Simulation summary

We ran HISS on a Si dangling bond (backed by three Si, a model of the Pb1 centre) with added Br near the interface of Si(001)/SiO₂ system (at a depth of 0.7 Å in the Si from interface 2) (remark: one site in one model; shallow levels aren't counted; a lower structure may be missing) and found that its equilibrium charge state for any Fermi level position in the Si gap is 0.00 e.